Computed values

MgSeO$_{4}$ in I-4 by BLYP (remark: without LO-TO splitting) -> highest Γ-point phonon frequency 718 cm-1